When TiCuGa (space group F4̄3m, #216) is calculated with r2SCAN, the formation energy per atom is -0.3 eV/atom.
We ran r2SCAN+U on MgFeF₄ (space group Cmmm, #65) (remark: the magnetic order is undecided) and found that its maximum local magnetic moment is 3.48 Bohr magnetons, its saturation magnetization is 0.00 T and its lowest energy among non-FM spin configurations, referenced to FM is 0.0 meV per magnetic atom.
When the Nd₂SnS₄ (100) surface (space group I4̄2d, #122) is calculated with r2SCAN (remark: perhaps lowered by a distortion), the E_surf is 0.6 J/m^2.
When Cs₆CdPb₈ (space group Pa3̄, #205) is calculated with r2SCAN+rVV10, the volumetric mass density is 5.49 g cm⁻³, the decomposition energy (negative if stable) is 38 meV atom⁻¹ and the cohesion energy is 2.36 eV/atom.